DFT results

Ga2InN3 (space group P3m1, No. 156) / SevenNet-l3i5 (machine-learned potential) / volume per atom 13.2 A^3/atom
SiH3Br (space group Cmc2_1, No. 36), pressure: 1 GPa / rVV10 / computed direct band gap 4.403 eV